First-principles data

| crystal | theory | remark | reaction energy at infinite separation of the adsorbed species [eV] |
|---|---|---|---|
| surface reaction CH₃C(CH)NC(ads) + O(ads) → CH₃C(C)NC(ads) + OH(ads) on Ni(111) | r2SCAN+rVV10//rev-vdW-DF2 | not checked against measurements | -0.07 |
| surface reaction WOF₄(ads) + Zn(ads) → WOF₃(ads) + ZnF(ads) on W(110) | optB88-vdW//rev-vdW-DF2 | this method puts whole depositions too far uphill | -0.51 |